Calculated properties

| formula | symmetry | theory | refractive index n at 589 nm for polarisation normal to (100) | refractive index for 589 nm light polarised parallel to the b-axis | refractive index along the c axis at 589 nm |
|---|---|---|---|---|---|
| C4H11N2O6P | P21 | r2SCAN+rVV10 shifted to the HSE06 gap | 1.54 | 1.58 | 1.59 |